Calculated properties

At the RS-DDH level, RbLi2OCl (P4/mmm) shows a median energy of optical excitations of 12.24 eV.
At the mBJ level, Be4Te3O (Amm2) (remark: doubtful: so small a gap may close between the k-points) shows a median energy of optical excitations of 5.735 eV.
According to AK13, BaHgF4 (P4/mmm) has a median energy of optical excitations of 12.43 eV.
At the vdW-DF2 level, BiNbO4 (C2) shows a median energy of optical excitations of 6.015 eV.
According to G0W0+BSE, YSeCl (F-43m) (on the lattice of LaSeCl) has a median energy of optical excitations of 5.272 eV.
According to HSE06, RbCs2OCl (P4/mbm) has a median energy of optical excitations of 11.44 eV.
At the HSE06+BSE level, CaBiO2I (I4mm) (on the lattice of PbBiO2I) shows a median energy of optical excitations of 5.573 eV.
According to MS2, LiO (P42/mnm) has a median energy of optical excitations of 9.059 eV.
According to mBEEF, Li2TiTeO6 (Fm-3m) has a median energy of optical excitations of 7.122 eV.
At the HSE06 level, YBiCu2O4 (P-6m2) (2 + 2 superlattice) shows a median energy of optical excitations of 7.198 eV.
At the HSE06+BSE level, BiTaO4 (C2) shows a median energy of optical excitations of 5.851 eV.
At the HSE06 level, alpha-NaAlO2 shows a median energy of optical excitations of 14.35 eV.
At the PBEsol level, LiAuO2 (C2/m) shows a median energy of optical excitations of 5.234 eV.
At the mBJ level, Mg5ZnO6 (P-6m2) shows a median energy of optical excitations of 13.22 eV.
At the PBEsol level, RbKO (F-43m) shows a median energy of optical excitations of 6.492 eV, a polycrystalline Poisson's ratio ν (Hill average) of 0.343, a v_L (polycrystal) of 3.556 km/s, a transverse acoustic velocity v_T in polycrystalline form of 1.740 km/s and a Debye characteristic temperature from elastic data of 203.9 K.
At the HSE06+BSE level, YAuO2 (R-3m) shows a median energy of optical excitations of 5.851 eV.
According to PBEsol, SrMg2Sb2 (I4/mmm) (on the lattice of SrMg2Bi2) has a median energy of optical excitations of 2.721 eV.
At the HSE06+BSE level, GeBiO2I (I4mm) shows a median energy of optical excitations of 4.856 eV.
According to r2SCAN, ordered Mg0.25Cd0.75O (I4/mmm) has a median energy of optical excitations of 6.663 eV.
According to G0W0+BSE, Rb2NaAsCl6 (Fm-3m) has a median energy of optical excitations of 8.717 eV.
At the PBEsol level, NaO (P42/mnm) shows a median energy of optical excitations of 8.260 eV.
At the GAM level, NaCuAl2O4 (R-3m) (2 + 2 superlattice) shows a median energy of optical excitations of 8.947 eV.
At the r2SCAN level, AgNbO3 (P4mm) shows a median energy of optical excitations of 6.070 eV.
At the r2SCAN level, Be4TeO3 (Amm2) shows a median energy of optical excitations of 6.720 eV.
At the PBEsol level, KYS2 (P-3m1) (on the lattice of KBiS2) shows a median energy of optical excitations of 5.845 eV.
At the PBEsol level, K2Cs2SSe (P4mm) shows a median energy of optical excitations of 5.005 eV.
According to r2SCAN, RbIO3 (Pmn21) (on the lattice of CsIO3) has a median energy of optical excitations of 8.141 eV.
According to r2SCAN, LuAgF4 (P4/mmm) has a median energy of optical excitations of 12.22 eV.
According to PBEsol, NaGaO2 (R-3m) has a median energy of optical excitations of 6.955 eV.
At the PBEsol level, LaSeCl (F-43m) shows a median energy of optical excitations of 5.619 eV, a polycrystalline Poisson's ratio ν (Hill average) of 0.349, a v_L (polycrystal) of 4.101 km/s, a transverse acoustic velocity v_T in polycrystalline form of 1.975 km/s and a Debye characteristic temperature from elastic data of 218.4 K.
At the r2SCAN level, CsBC (P63/mmc) shows a median energy of optical excitations of 2.634 eV.
At the r2SCAN level, RbK2CuSe2 (I4/mmm) shows a median energy of optical excitations of 5.522 eV.